Calculated properties

* amorphous In-Ga-Zn oxide (In:Ga:Zn = 2:3:1), O atom (bonded to 3 In and 1 Zn; 2.97 Å from the defect) at an O vacancy (charge 0; the missing O was bonded to 1 In and 2 Ga; nearest metals Ga at 1.7 Å, Ga at 1.8 Å, In at 2.6 Å, In at 3.2 Å and Zn at 3.5 Å): r²SCAN (remark: not checked against measurements; a learned potential made the glass; with the core hole its sign may differ) initial-state O 1s binding-energy shift (relative to its element's mean in the defect-free film) 0.03 eV, initial-state O 1s binding-energy shift (relative to the same atom without the defect) 0.17 eV
* amorphous In-Zn oxide (In:Zn = 2:1), O atom (of a hydroxyl; neighbours Zn at 2.11 Å (which has 4 O), In at 2.35 Å (6 O), In at 2.44 Å (6 O); H at 0.972 Å; 0.97 Å from the defect) at interstitial H (charge +1; as a hydroxyl; nearest metals Zn at 2.4 Å, In at 2.8 Å, In at 2.8 Å, In at 2.9 Å and In at 3.2 Å): r²SCAN (remark: not checked against measurements; a learned potential made the glass; without the cell's charged background, about 0.2 eV higher per unit of positive charge; with the core hole its sign may differ) initial-state O 1s binding-energy shift (relative to its element's mean in the defect-free film) 1.10 eV, initial-state O 1s binding-energy shift (relative to the same atom without the defect) 1.39 eV
* amorphous InGaZnO4 (cooled at 3 K/ps), O atom (bonded to 1 In and 2 Ga; 2.20 Å from the defect) at interstitial H (charge +1; as a hydroxyl; nearest metals Ga at 2.5 Å, In at 2.7 Å, Ga at 2.9 Å, In at 3.1 Å and Zn at 3.1 Å): r²SCAN (remark: not checked against measurements; a learned potential made the glass; without the cell's charged background, about 0.2 eV higher per unit of positive charge; with the core hole its sign may differ) initial-state O 1s binding-energy shift (relative to its element's mean in the defect-free film) 0.28 eV, initial-state O 1s binding-energy shift (relative to the same atom without the defect) 0.23 eV
* amorphous In-Ga-Zn oxide (In:Ga:Zn = 1:4:1), O atom (bonded to 2 In, 1 Ga and 1 Zn; 2.81 Å from the defect) at an O vacancy holding one H (charge +1; as H on metal; the missing O was bonded to 2 Ga and 1 Zn; nearest metals Ga at 1.9 Å, Ga at 1.9 Å, Zn at 2.3 Å, Zn at 3.6 Å and Zn at 3.7 Å): r²SCAN (remark: not checked against measurements; a learned potential made the glass; without the cell's charged background, about 0.2 eV higher per unit of positive charge; with the core hole its sign may differ) initial-state O 1s binding-energy shift (relative to its element's mean in the defect-free film) 0.40 eV, initial-state O 1s binding-energy shift (relative to the same atom without the defect) 0.15 eV